* clean W(100), one impact of a neutral 25 eV He atom, 0° incidence along the surface normal, b = 1.86 Å and b = 1.91 Å for two top-layer W atoms, T_s = 0 K: r²SCAN molecular dynamics (remark: one trajectory, not a mean) max. He depth relative to the highest host atom (positive below, negative above) 8.85 Å, closest-approach distance r_min of the projectile to any tungsten atom 1.04 Å, max. recoil KE of any W slab atom 1.69 eV